Calculated properties

Si(100)-(2×1):Cl with one Cl on each dimer atom, etch step Cl(g) → Cl (on the site's own Si), with the surface's P-Si and Si-Cl parted, and Si-Cl formed (the first reaction of Cl• near the Si-Si dimer bond of (*Si)2(*SiCl)SiCl; doped with P; P in place of a subsurface Si, two bonds from the site), 1.18 nm² cell
functional: r2SCAN+rVV10
remark: without the halogen atom's spin-orbit coupling
change in zero-point energy from the separated reactants to the product: 0.04 eV